Compound	Symmetry	Case	Theory	Remark	Result
alpha-Al2O3	R-3c, No. 167	Ag_Al defect, charge -1, spin 1/2, about C1 symmetry, nucleus: O with 3 Al at 1.79 to 1.91 Å and 1 Ag at 2.08 Å, 2.08 Å from the atom with the most spin	HSE06 hybrid DFT	-	atomic p spin population ρ_p (PAW sphere) 0.054 electrons
neutral Ti–O bond hydrolysis in Ti(OH)3–OTi(OH)3 (TiO2 cluster model) in water	-	6 further explicit waters, in pure water, hydrolysis	ωB97M-V/C-PCM//B3LYP-D4	this method missed its lab check; includes the metal's uptake of water; the metal may hold too few waters; forms with a further bridge, which can be much lower, were left out	ΔG of the reactant complex vs. separated reactants (25 °C) -12.7 kJ/mol; Gibbs free energy of activation for Ti–O bond cleavage at 25 °C relative to the separated reactants 27.6 kJ/mol; ΔG of the product complex vs. separated reactants (25 °C) 30.5 kJ/mol
CH3 on the (110) surface of molybdenum precovered with 7.1 CO species per nm²	-	1.12 nm² cell	rev-vdW-DF2	-	nearest-neighbour C_ads–Mo_surf distance 2.29 Å; longest intra-adsorbate C-H bond length 1.13 Å
hexagonal Ru	P6_3/mmc, No. 194	substitutional Cu-S pair (both on Ru sites), 96-site supercell, 4.81 Å apart, on lattice sites 4.27 Å apart, sharing no host neighbours	r2SCAN meta-GGA	-	relaxation volume change ΔV_rel on pairing 0.3 Å^3; maximum displacement d_max of the host atoms 0.07 Å; Bader charge on Cu 0.06 e; nearest Cu–Ru separation 2.62 Å; Cu off-site displacement 0.03 Å; Bader charge on S -0.52 e